DFT-r2SCAN run on Ru (P6_3/mmc, #194), Al_Ru-O_i pair, supercell size: 96 sites (remark: not checked against measurements) finished: binding energy (of the most stable configuration found, positive if they attract) = 1.227 eV